Computed values

Q: What does GGA-PBEsol give for LaFe4Al8 [I4/mmm, #139] ((001)-plane biaxial strain: -1.5%)?
A: The total magnetic moment per atom is 0.41 μB/atom.